SnTe in Cmcm by r2SCAN with spin-orbit coupling -> E_inv (r2SCAN, negative for inverted bands) 1.27 eV
Rb2TlCl3 in P-3m1, no. 164 by r2SCAN+rVV10 -> εs 15
ScPtAl in Pnma, no. 62 by r²SCAN -> volume 17 Å3/atom
MgSn2F6 in P3m1, no. 156 by r2SCAN+rVV10 -> E_f -2.9 eV/atom
SrCu2As2 in P4/nmm, face: (0 0 1) by r2SCAN, with faces that a learned potential relaxed and DFT didn't -> energy of formation of a 5 nm nanocrystal based on surface slabs optimised with an ML potential instead of DFT -0.472 eV/atom
Hf4PdAg in P4/mmm by anisotropic Eliashberg theory in PBEsol -> Tc (aniso. Eliashberg) 0.8 K
In3AsSe3 in Cm, no. 8 by r2SCAN+rVV10 -> volume 28 Å3/atom
trilithium phosphide (Li3P) in P6/mmm, no. 191, element: Li by r2SCAN, with a core hole -> average Li 1s binding energy (core-hole method) 54.69 eV, ΔEB of Li 1s (max − min over sites) 0.45 eV
LiBi3O4Br2 in Amm2, no. 38 by r²SCAN -> volume 19 Å3/atom
Mg2Hg2Al in P3, no. 143, wavelength: 350, thickness: 10 by PBEsol, from the optical spectrum -> ħω_p (Drude) 6.14 eV
CsLiTeO3 in R3m, no. 160 by the Bethe-Salpeter equation (on r2SCAN's bands) -> BSE-calculated electron–hole binding energy of the lowest-lying spin-singlet exciton 1.387 eV, energy of the first bright exciton relative to the lowest singlet exciton 0.000 meV, total oscillator strength of the lowest bright exciton 1.09 per nm³, singlet–triplet exchange splitting of the lowest exciton 766.4 meV
HgCd3Se4 in C2/m, no. 12 by r²SCAN -> clamped-ion dielectric permittivity ε(∞) 7.79